Simulation summary

Calculations on rock-salt lithium chloride [Fm-3m, cubic] ((001) biaxial strain, ε = +2%) with PBEsol yield an E_strain of 2.612 meV/atom and a mean in-plane normal stress in the tension-positive convention of 1.225 GPa.
Calculations on BiRuO3 [R3c, rhombohedral] ((0001) biaxial strain, ε = +1%) with MACE-MPA-0 (machine-learned potential) yield an E_strain of 1.703 meV/atom and a mean in-plane normal stress in the tension-positive convention of 2.141 GPa.
With r2SCAN, we obtain for tungsten dinitride (WN2) [P-6m2, hexagonal] (under uniaxial strain of +1% in the [1-100] direction) an E_strain of 1.569 meV/atom and a uniaxial stress (tension positive) of 5.254 GPa.
Calculations on ordered Sn0.5Ge0.25Si0.25 [Pmm2, orthorhombic] (under uniaxial strain of +1% in the [001] direction) with PBE yield an E_strain of 0.540 meV/atom and a uniaxial stress (tension positive) of 0.611 GPa.
With PBE+D3(BJ), we obtain for BiSbTe3 [R3m, rhombohedral] (under uniaxial strain of -0.75% in the [11-20] direction) an E_strain of 0.280 meV/atom and a uniaxial stress (tension positive) of -0.370 GPa.
Calculations on wurtzite magnesium oxide [P63mc, hexagonal] ((10-10) biaxial strain, ε = -1%) with PET-OMAD-S (machine-learned potential) yield an E_strain of 1.058 meV/atom and a mean in-plane normal stress in the tension-positive convention of -1.393 GPa.
With PET-OMat-S (machine-learned potential), we obtain for 4H-germanium (under biaxial strain of +2.4% in the (0001) plane, other dimensions fixed) an E_strain of 11.56 meV/atom and a mean in-plane normal stress in the tension-positive convention of 3.070 GPa.
With MACE-MPA-0 (machine-learned potential), we obtain for Au5Cu3Sn8 [C2/m] (-0.75% biaxial strain in the (001) plane) an E_strain of 0.604 meV/atom and a mean in-plane normal stress in the tension-positive convention of -0.584 GPa.
With PBE, we obtain for ordered GaP0.125As0.875 [Cm, monoclinic] (shear strain of +3.6% between the [001] and [010] directions) an E_strain of 4.241 meV/atom and a shear stress component of 1.614 GPa.
Calculations on ordered In0.5Al0.5P [P-4m2, tetragonal] (under uniaxial strain of -3% in the [001] direction) with GFN1-xTB (tight binding) yield an E_strain of 3.179 meV/atom and a uniaxial stress (tension positive) of -1.361 GPa.
Calculations on Li3LaBi2 [P-3m1] (-2% biaxial strain in the (0001) plane) with PBEsol yield an E_strain of 6.021 meV/atom and a mean in-plane normal stress in the tension-positive convention of -1.927 GPa.
With PET-OMat-S (machine-learned potential), we obtain for CZTS (Cu2ZnSnS4) [I-4, tetragonal] ((001) biaxial strain, ε = +1.6%) an E_strain of 2.421 meV/atom and a mean in-plane normal stress in the tension-positive convention of 1.172 GPa.
Calculations on In3GaN4 [P3m1] (+1.6% uniaxial strain along [0001]) with LAK yield an E_strain of 2.411 meV/atom and a uniaxial stress (tension positive) of 3.681 GPa.
Calculations on ordered Sn0.125Si0.375Ge0.5 [P-43m, cubic] ((001) biaxial strain, ε = +2%) with GFN1-xTB (tight binding) yield an E_strain of 5.958 meV/atom and a mean in-plane normal stress in the tension-positive convention of 1.946 GPa.
With PET-MAD-S 1.6 (machine-learned potential), we obtain for Sr2ZrTiO6 [I4/m, tetragonal] ((100) biaxial strain, ε = +0.75%) an E_strain of 1.511 meV/atom and a mean in-plane normal stress in the tension-positive convention of 2.441 GPa.
With PET-OMAD-S (machine-learned potential), we obtain for HfTi3 [P4/mmm] (+2.25% shear strain between [110] and [001]) an E_strain of 1.260 meV/atom and a shear stress component of 1.020 GPa.
Calculations on HfTiZr2O8 [I-42m] (+2.25% biaxial strain in the (001) plane) with PBEsol+U yield an E_strain of 16.99 meV/atom and a mean in-plane normal stress in the tension-positive convention of 10.75 GPa.
Calculations on polar orthorhombic zirconia (under uniaxial strain of -3% in the [010] direction) with PBE yield an E_strain of 9.487 meV/atom and a uniaxial stress (tension positive) of -8.303 GPa.
With PET-OMat-S (machine-learned potential), we obtain for Ba2Pt5Pd5 [Cmmm, orthorhombic] ((001) biaxial strain, ε = -2.25%) an E_strain of 11.77 meV/atom and a mean in-plane normal stress in the tension-positive convention of -4.412 GPa.
With PET-OMat-S (machine-learned potential), we obtain for Ti3C2 [R3m, rhombohedral] ((0001) biaxial strain, ε = +3%) an E_strain of 26.27 meV/atom and a mean in-plane normal stress in the tension-positive convention of 11.11 GPa.
Calculations on potassium hexachlorotungstate(IV) (K2WCl6) [Fm-3m, cubic] ((001) biaxial strain, ε = -0.5%) with SevenNet-0 (machine-learned potential) yield an E_strain of 0.064 meV/atom and a mean in-plane normal stress in the tension-positive convention of -0.077 GPa.
With PBEsol, we obtain for TlScF4 [P4/mmm, tetragonal] (under uniaxial strain of +1% in the [001] direction) an E_strain of 0.289 meV/atom and a uniaxial stress (tension positive) of 0.664 GPa.
Calculations on tetragonal La2CoO4 [I4/mmm, tetragonal] (under biaxial strain of +2% in the (110) plane, other dimensions fixed) with MACE-MPA-0 (machine-learned potential) yield an E_strain of 10.42 meV/atom and a mean in-plane normal stress in the tension-positive convention of 5.808 GPa.
Calculations on Sn4Ge7Si [P3m1, trigonal] (shear strain of +1.5% between the [0001] and [11-20] directions) with PBEsol yield an E_strain of 0.526 meV/atom and a shear stress component of 0.430 GPa.